First-principles data

PET-MAD-S 1.6+D3(BJ) (machine-learned potential) gives Li₂MgZnN₂ [R3m] an elastic constant C44 of 117.7 GPa, a Poisson's ratio (Hill average) of 0.157, a longitudinal speed of sound in a polycrystal of 8.168 km/s, a transverse speed of sound in a polycrystal of 5.212 km/s and an elastic Debye temperature of 801.5 K.